Computed values

When an O atom (bonded to 1 Si at 1.66 Å and 2 Hf at 2.16 to 2.35 Å; 3.1 Å from the defect's centre; 0.4 Å into the monoclinic HfO2 from the interface) at an O vacancy (charge +2; 1.8 Å into the monoclinic HfO2 from the interface) in a stack of monoclinic HfO2(001) on amorphous SiO2 is calculated with PBEsol ΔSCF on HSE06 geometries (remark: atoms' shifts narrowly missed their lab check; one small model of the interface; atoms move off their sites), the O 1s chemical shift relative to the same atom in the absence of the defect is 0.47 eV, the initial-state contribution to the O 1s core-level shift relative to the same atom without the defect is 0.49 eV and the final-state component of the O 1s CLS vs. the same atom in the defect-free cell is -0.02 eV.